Calculated properties

With r²SCAN+rVV10, we obtain for the etch step (*O)SiF3 + Cl2(g) → *OCl + SiClF3(g) (Cl2 breaking the last Si-O back bond; once the site has reacted with 2 HF) on low-cristobalite SiO2(101) with 4.9 NH2 per square nanometre (simulation box with 1.63 nm² in-plane area) (remark: the surface is metastable, as it has a lower form; charges from the smooth valence density) an atoms-in-molecules charge on the reacting silicon atom in the transition structure of 3.21 e and an atoms-in-molecules charge on the reacting oxygen atom in the transition structure of -1.13 e.